DFT results

Ba4ZnIn2 (space group I4/mmm) by r2SCAN+SOC → near-Fermi-level density of states (DOS, window half-width ≈ 0.4 eV) 0.883 states/eV per atom